crystal; system; method; remark; result
La on Hf's site near the interface of amorphous HfO2 on amorphous InGaZn4O7; 0.8 Å into the amorphous HfO2 from interface 1, at a site bonded to 5 O; HISS; "one site in one model; involves a charge at which the stack's own anions bond to each other; the same calculation in HSE06 missed its lab check"; thermodynamic transition level ε(+1/-1) relative to the valence band maximum of amorphous InGaZn4O7 2.28 eV
V_O + N near the interface of a-Al2O3 on a-InGaZn4O7; 6.4 angstroms inside the InGaZn4O7 (amorphous) from interface 1; DFT-r2SCAN; "one site in one model; one charge is only metastable; the glass itself may hold the carrier; includes a wider rearrangement of the stack; the same calculation in HSE06 missed its lab check"; thermodynamic transition level ε(+4/+3) relative to the valence band maximum of amorphous InGaZn4O7 -0.02 eV